## ScTaN2O (Pmc21)
AM05 results
volume: 11.9 Å³/atom

## intermetallic V5Mo3 (P4/mmm, no. 123), with the lattice vectors of Ta5Mo3
DFT (r2SCAN) results
mean distance to the nearest neighbour: 2.763 Å
mean distance from the V site to its first shell of neighbours: 2.974 Å